DFT results

Calculations on Zn substituting for Ga (site 5 of 5) in Ga5AlN3As3 [P3m1] (1 in 15) with r2SCAN yield a unit-cell parameter a of 3.556 Å, a length of lattice vector c of 17.87 Å, a mean shortest interatomic distance from the doping site of 1.986 Å and a relative variation of the volume per atom of -0.997 %. Calculations on Rb₂NaMnH₆ (rubidium sodium manganese hydride) [P3̄m1] with MACE-MPA-0+D3(BJ) (machine-learned potential) yield a bulk modulus of 18 GPa. With AM05, we obtain for intermetallic WCu₄Al₃ (110) [P4/mmm] (9.7 Å thick film) an electron work function of 4.28 eV. Calculations on a sheet of Ga2S3 [Cmc21] (1 layer) with LDA yield an IP of 6.63 eV. With PBEsol, we obtain for Hf3Cr3As2P [P-6] a formation energy per atom of -0.75 eV/atom. Calculations on intermetallic Sr₂AgGa [P4/mmm] with r2SCAN yield an average volume per atom of 29.6 Å³ per atom. With r2SCAN+SOC, we obtain for GeSiC [I41md] a density of states N(E) averaged over approximately E_F ± 0.4 eV of 0.115 states/eV per atom. Calculations on Np₂NSb [R3̄m] with MACE-MPA-0 (machine-learned potential) yield an average volume per atom of 20.2 Å³ per atom.